{"formula": "the reaction Ti(CH3)Cl3* + H* → Ti(CH3)Cl2* + HCl* on Si-terminated C54-TiSi2(111)", "xc": "rev-vdW-DF2", "transition-state Ti–Cl bond length for the bond being broken [Å]": 3.54, "TS Cl···H distance (bond formation) [Å]": 1.32, "magnitude of the imaginary frequency at the transition state in the rigid-slab approximation [1/cm]": 44, "Bader charge on the adsorbate in the transition state (net) [e]": -0.33, "zero-point energy correction to the forward activation energy [eV]": -0.03}
{"formula": "surface step AlH(CH3)2* + TiCl4* → AlH(CH3)2Cl* + TiCl3* on the aluminum-terminated (110) face of Al3Ti", "xc": "rev-vdW-DF2", "remark": "the program warned about an electronic state", "transition-state Ti–Cl bond length for the bond being broken [Å]": 3.65, "TS Al···Cl distance (bond formation) [Å]": 2.98, "magnitude of the imaginary frequency at the transition state in the rigid-slab approximation [1/cm]": 55, "Bader charge on the adsorbate in the transition state (net) [e]": -2.23, "zero-point energy correction to the forward activation energy [eV]": -0.03}
{"formula": "reaction TiCpCl3* + Al* → TiCpCl2* + AlCl* on Al-terminated γ-TiAl(110)", "xc": "rev-vdW-DF2", "transition-state Ti–Cl bond length for the bond being broken [Å]": 2.45, "TS Cl···Al distance (bond formation) [Å]": 2.62, "magnitude of the imaginary frequency at the transition state in the rigid-slab approximation [1/cm]": 42, "Bader charge on the adsorbate in the transition state (net) [e]": -0.96, "zero-point energy correction to the forward activation energy [eV]": -0.01}